Simulation summary

According to HSE06 on r2SCAN geometries, an O atom (neighbours Ga at 1.85 Å (which has 3 O), Zn at 2.01 Å (4 O), Zn at 2.04 Å (4 O), Zn at 2.12 Å (5 O); 3.21 Å from the defect) at an O vacancy (charge +1; the missing O was bonded to 2 In, 1 Ga and 1 Zn; nearest metals Ga at 1.7 Å, In at 2.4 Å, Zn at 2.6 Å, In at 2.8 Å and Zn at 3.2 Å) in glassy InGaZnO4 (remark: a learned potential made the glass; this form is never the stable one in HSE06) has a s-projected atomic spin population (PAW sphere) of 0.006 electrons and a p-projected spin density integrated over the atomic PAW sphere of 0.043 electrons.
At the HSE06 on r2SCAN geometries level, an O atom (neighbours Ga at 1.89 Å (which has 4 O), Zn at 1.95 Å (4 O), Zn at 1.99 Å (4 O); 2.45 Å from the defect) with the most spin in its sphere at interstitial H (charge 0; as H on metal; nearest metals Zn at 1.6 Å, Ga at 2.6 Å, Zn at 3.2 Å, Ga at 3.4 Å and In at 3.4 Å) in amorphous In-Ga-Zn oxide (In:Ga:Zn = 1:2:1) (remark: a learned potential made the glass; the structure isn't a minimum in HSE06; this form is never the stable one in HSE06) shows a s-projected atomic spin population (PAW sphere) of 0.009 electrons and a p-projected spin density integrated over the atomic PAW sphere of 0.245 electrons.
According to LAK on r2SCAN geometries, a Ga atom (neighbours O at 1.91, 1.92, 1.94, 1.96 and 1.97 Å; nearest metal Ga at 3.15 Å; 4.36 Å from the defect) at an O vacancy (charge +1; the missing O was bonded to 4 Ga; nearest metals Ga at 1.9 Å, Ga at 2.2 Å, Ga at 2.3 Å, Ga at 2.4 Å and Ga at 3.5 Å) in amorphous indium gallium oxide with an atomic In:Ga ratio of 1:5 (remark: a learned potential made the glass; it may ionize in a larger cell; this form is never the stable one in HSE06) has a s-projected atomic spin population (PAW sphere) of 0.008 electrons, a p-projected spin density integrated over the atomic PAW sphere of 0.003 electrons and a d component of the site-projected spin magnetisation (PAW sphere) of 0.001 electrons.
According to LAK on r2SCAN geometries, an O atom (neighbours Zn at 1.96 Å (which has 4 O), Zn at 1.98 Å (4 O), Zn at 1.99 Å (3 O), Zn at 2.09 Å (4 O); 3.19 Å from the defect) at an O vacancy holding one H (charge 0; as H on metal; the missing O was bonded to 5 Zn; nearest metals Zn at 2.0 Å, Zn at 2.2 Å, Zn at 2.2 Å, Zn at 2.4 Å and Zn at 2.4 Å) in amorphous gallium zinc oxide with an atomic Ga:Zn ratio of 1:5 (remark: a learned potential made the glass; it may ionize in a larger cell; this form is never the stable one in HSE06) has a s-projected atomic spin population (PAW sphere) of 0.005 electrons and a p-projected spin density integrated over the atomic PAW sphere of 0.030 electrons.
According to LAK on r2SCAN geometries, a Zn atom (neighbours O at 1.93, 1.98, 2.07 and 2.09 Å; H at 1.83 Å; nearest metal Ga at 2.84 Å; 1.83 Å from the defect) at interstitial H (charge 0; as H on metal; nearest metals Zn at 1.8 Å, Zn at 1.8 Å, Ga at 2.9 Å, Ga at 2.9 Å and Zn at 3.2 Å) in amorphous In-Ga-Zn-O (In:Ga:Zn = 1:3:6) (remark: a learned potential made the glass; the structure isn't a minimum in HSE06; this form is never the stable one in HSE06) has a s-projected atomic spin population (PAW sphere) of -0.010 electrons, a p-projected spin density integrated over the atomic PAW sphere of -0.003 electrons and a d component of the site-projected spin magnetisation (PAW sphere) of 0.047 electrons.
At the HSE06 on r2SCAN geometries level, a Zn atom (neighbours O at 1.90, 1.96, 1.98 and 2.06 Å; nearest metal Zn at 3.00 Å; 2.45 Å from the defect) at an O vacancy holding two H (charge +1; as unbonded H and H on metal; the missing O was bonded to 3 Ga; nearest metals Ga at 1.7 Å, Ga at 2.1 Å, Ga at 2.5 Å, Ga at 3.0 Å and Ga at 3.4 Å) in amorphous Ga-Zn oxide (Ga:Zn = 5:1) (remark: a learned potential made the glass; this form is never the stable one in HSE06) shows a s-projected atomic spin population (PAW sphere) of -0.003 electrons, a p-projected spin density integrated over the atomic PAW sphere of -0.002 electrons and a d component of the site-projected spin magnetisation (PAW sphere) of 0.004 electrons.
At the r²SCAN level, an O atom (neighbours Zn at 1.96 Å (which has 3 O), Zn at 2.00 Å (3 O), Zn at 2.08 Å (4 O), In at 2.46 Å (6 O), In at 2.63 Å (6 O); 2.84 Å from the defect) with the most spin in its sphere at an O vacancy (charge +1; the missing O was bonded to 4 Zn; nearest metals Zn at 1.8 Å, Zn at 1.9 Å, Zn at 2.0 Å, Zn at 2.5 Å and Zn at 3.2 Å) in amorphous indium zinc oxide with an atomic In:Zn ratio of 1:5 (remark: a learned potential made the glass; this form is never the stable one in HSE06) shows a s-projected atomic spin population (PAW sphere) of 0.007 electrons and a p-projected spin density integrated over the atomic PAW sphere of 0.091 electrons.
At the HSE06 on r2SCAN geometries level, a Ga atom (neighbours O at 1.86, 1.91, 1.95, 1.97 and 2.02 Å; H at 1.90 Å; nearest metal Zn at 2.86 Å; 1.9 Å from the defect) at interstitial H (charge 0; as H on metal; nearest metals Ga at 1.9 Å, Zn at 2.6 Å, Ga at 2.7 Å, Ga at 2.8 Å and In at 2.9 Å) in amorphous In-Ga-Zn-O (In:Ga:Zn = 2:1:1) (remark: a learned potential made the glass; this form is never the stable one in HSE06) shows a s-projected atomic spin population (PAW sphere) of -0.011 electrons, a p-projected spin density integrated over the atomic PAW sphere of -0.003 electrons and a d component of the site-projected spin magnetisation (PAW sphere) of 0.027 electrons.
According to HSE06 on r2SCAN geometries, an H atom (neighbours Zn at 1.69 Å (which has 3 O), Zn at 1.75 Å (4 O); nearest O at 2.53 and 2.77 Å) at an O vacancy holding two H (charge +1; as two H on metals; the missing O was bonded to 1 In and 3 Zn; nearest metals Zn at 1.8 Å, Zn at 2.1 Å, In at 2.1 Å, Zn at 2.6 Å and Zn at 3.5 Å) in amorphous In-Ga-Zn-O (In:Ga:Zn = 1:1:2) (remark: a learned potential made the glass; this form is never the stable one in HSE06) has a s-projected atomic spin population (PAW sphere) of 0.120 electrons.
At the HSE06 on r2SCAN geometries level, an O atom (neighbours Ga at 2.01 Å (which has 5 O), In at 2.09 Å (3 O), In at 2.23 Å (6 O), In at 2.49 Å (6 O); 3.33 Å from the defect) at an O vacancy holding one H (charge 0; as H on metal; the missing O was bonded to 2 In and 1 Ga; nearest metals Ga at 1.6 Å, In at 1.8 Å, In at 3.2 Å, Ga at 3.2 Å and Zn at 3.5 Å) in amorphous In-Ga-Zn-O (In:Ga:Zn = 2:1:2) (remark: a learned potential made the glass; this form is never the stable one in HSE06) shows a s-projected atomic spin population (PAW sphere) of 0.004 electrons and a p-projected spin density integrated over the atomic PAW sphere of 0.047 electrons.
At the HSE06 on r2SCAN geometries level, an O atom (neighbours Ga at 1.79 Å (which has 4 O), Zn at 1.88 Å (4 O), Zn at 1.97 Å (4 O); 2.54 Å from the defect) at interstitial H (charge 0; as H on metal; nearest metals Zn at 1.8 Å, Ga at 2.4 Å, Ga at 2.6 Å, Ga at 3.1 Å and Ga at 3.3 Å) in amorphous In-Ga-Zn-O (In:Ga:Zn = 1:3:2) (remark: a learned potential made the glass; this form is never the stable one in HSE06) shows a s-projected atomic spin population (PAW sphere) of 0.004 electrons and a p-projected spin density integrated over the atomic PAW sphere of 0.088 electrons.
At the r²SCAN level, an In atom (neighbours O at 2.12, 2.14, 2.15 and 2.19 Å; nearest metal Zn at 3.10 Å; 2.06 Å from the defect) with the most spin in its sphere at an O vacancy (charge +1; the missing O was bonded to 3 In; nearest metals In at 2.1 Å, In at 2.2 Å, In at 2.3 Å, Ga at 3.0 Å and Ga at 3.4 Å) in amorphous In-Ga-Zn-O (In:Ga:Zn = 3:2:1) (remark: a learned potential made the glass; it may ionize in a larger cell; this form is never the stable one in HSE06) shows a s-projected atomic spin population (PAW sphere) of 0.081 electrons, a p-projected spin density integrated over the atomic PAW sphere of 0.059 electrons and a d component of the site-projected spin magnetisation (PAW sphere) of 0.009 electrons.
At the r²SCAN level, an O atom (neighbours Zn at 1.93 Å (which has 4 O), Zn at 1.93 Å (3 O), Zn at 1.95 Å (4 O), Zn at 2.06 Å (4 O); 3.12 Å from the defect) at an O vacancy (charge +1; the missing O was bonded to 1 In and 2 Zn; nearest metals Zn at 1.9 Å, Zn at 1.9 Å, In at 2.1 Å, Zn at 3.3 Å and Zn at 3.4 Å) in amorphous In-Zn oxide (In:Zn = 1:2) (remark: a learned potential made the glass; this form is never the stable one in HSE06) shows a s-projected atomic spin population (PAW sphere) of 0.003 electrons and a p-projected spin density integrated over the atomic PAW sphere of 0.050 electrons.
According to r²SCAN, an In atom (neighbours O at 2.10, 2.11, 2.21, 2.25 and 2.35 Å; nearest metal Zn at 3.09 Å; 2.03 Å from the defect) at an O vacancy holding one H (charge 0; as H on metal; the missing O was bonded to 3 In; nearest metals In at 2.0 Å, In at 2.0 Å, In at 2.7 Å, In at 3.4 Å and In at 3.5 Å) in amorphous indium zinc oxide with an atomic In:Zn ratio of 2:1 (remark: a learned potential made the glass; it may ionize in a larger cell; this form is never the stable one in HSE06) has a s-projected atomic spin population (PAW sphere) of 0.024 electrons, a p-projected spin density integrated over the atomic PAW sphere of 0.020 electrons and a d component of the site-projected spin magnetisation (PAW sphere) of 0.007 electrons.
At the LAK on r2SCAN geometries level, an O atom (neighbours Ga at 1.83 Å (which has 4 O), Ga at 1.86 Å (3 O), Zn at 1.86 Å (4 O); 3.09 Å from the defect) at an O vacancy (charge +1; the missing O was bonded to 2 Ga and 1 Zn; nearest metals Zn at 1.8 Å, Ga at 1.8 Å, Ga at 2.3 Å, Zn at 3.5 Å and In at 3.6 Å) in amorphous In-Ga-Zn-O (In:Ga:Zn = 1:4:1) (remark: a learned potential made the glass; this form is never the stable one in HSE06) shows a s-projected atomic spin population (PAW sphere) of 0.007 electrons and a p-projected spin density integrated over the atomic PAW sphere of 0.053 electrons.
At the HSE06 on r2SCAN geometries level, a Zn atom (neighbours O at 1.93, 1.97 and 2.01 Å; nearest metal Zn at 2.78 Å; 1.67 Å from the defect) with the most spin in its sphere at an O vacancy (charge +1; the missing O was bonded to 1 In and 2 Zn; nearest metals Zn at 1.7 Å, Zn at 1.9 Å, In at 2.1 Å, Zn at 3.4 Å and Zn at 3.5 Å) in amorphous indium zinc oxide with an atomic In:Zn ratio of 1:1 (remark: a learned potential made the glass; this form is never the stable one in HSE06) shows a s-projected atomic spin population (PAW sphere) of 0.054 electrons, a p-projected spin density integrated over the atomic PAW sphere of 0.056 electrons and a d component of the site-projected spin magnetisation (PAW sphere) of 0.000 electrons.